DFT results

crystal  system  theory  remark  I 3d5/2 core-level shift (CLS) from the line of I bound to Si in gas-phase SiI4 [eV]  initial-state contribution to the I 3d5/2 core-level shift relative to I bonded to Si in gas-phase SiI4 [eV]  core-hole screening part of the I 3d5/2 CLS relative to I bonded to Si in an isolated SiI4 molecule [eV]
amorphous HfO2 with 6.7 OH groups/nm²  I atom (bonded to Hf of the surface; accepting an H bond from O) of reacted SiI4 (split into I3Si (on O) and I (on Hf)), adsorbed at a surface density of 0.84 × 10¹⁴ per cm²  r²SCAN ΔSCF on r²SCAN+rVV10 geometries  not checked against measurements; one small patch, and a learned potential made the glass; other products may be lower  -3.65  -2.51  -1.14